Within LAK on r2SCAN geometries, an O atom (bonded to 2 In, 1 Ga and 1 Zn; 3.14 Å from the defect) at an O vacancy holding one H (charge +1; as H on metal; the missing O was bonded to 3 In; nearest metals In at 1.9 Å, In at 2.2 Å, In at 2.3 Å, Ga at 2.9 Å and Ga at 3.5 Å) in InGaZnO₄ quenched into the amorphous state at 3 K ps⁻¹ (remark: such values missed their lab check; a learned potential made the glass) is found to have a C_Q(¹⁷O) of 1.44 MHz.